tetragonal (NH₄)₂CuBr₄·2H₂O [P4₂/mnm, no. 136]
functional: r²SCAN+rVV10
ΔE_f: -0.70 eV atom⁻¹

orthorhombic Ga₂La₃Si₃ [Cmcm, no. 63]
functional: r2SCAN
ΔE_f: -0.73 eV atom⁻¹

C3H5CuIN3S [P21/c]
functional: r²SCAN+rVV10
ΔE_f: -0.09 eV atom⁻¹

K3CeU2Te6 [C2/m]
functional: r²SCAN+rVV10
ΔE_f: -1.39 eV atom⁻¹

CsRbTiF6 [P312]
functional: r2SCAN
ΔE_f: -3.48 eV atom⁻¹

monoclinic NpPd₂Rb₂Se₄ [C2/m, no. 12]
functional: r²SCAN+rVV10
ΔE_f: -1.13 eV atom⁻¹

rhombohedral Pd₃YBa₄O₁₂ [R-3m, no. 166]
functional: r2SCAN
ΔE_f: -2.03 eV atom⁻¹

monoclinic Cs₃HICl [P2₁/m, no. 11]
functional: r²SCAN+rVV10
ΔE_f: -1.44 eV atom⁻¹

barite-type RaSO₄
functional: r2SCAN
ΔE_f: -2.42 eV atom⁻¹
experiment: formation enthalpy -352 kcal/mol (298 K)

Pd4Zn [R-3m]
functional: r2SCAN
ΔE_f: -0.21 eV atom⁻¹

tetragonal IrK₄O₅ [I4, no. 79]
functional: r2SCAN
ΔE_f: -1.34 eV atom⁻¹

Ba2CdPuO6 [P21/c]
functional: r²SCAN+U
ΔE_f: -2.71 eV atom⁻¹

SnIrS3 [P21/m]
functional: r²SCAN+rVV10
ΔE_f: -0.43 eV atom⁻¹

monoclinic CoAgTeO₆ [Cc, no. 9]
functional: r²SCAN+U
ΔE_f: -0.84 eV atom⁻¹

orthorhombic GaK₃Cl₆ [Cmc2₁, no. 36]
functional: r²SCAN+rVV10
ΔE_f: -1.91 eV atom⁻¹

tetragonal Fe₄BaB₄ [P4₂/n, no. 86]
functional: r2SCAN
ΔE_f: -0.03 eV atom⁻¹